PdSnTe (F-43m) was studied in r2SCAN-L, where its volume equals 25 A^3/atom. HfGaSi (Imma) was studied in HSE06, where its volume equals 16 A^3/atom.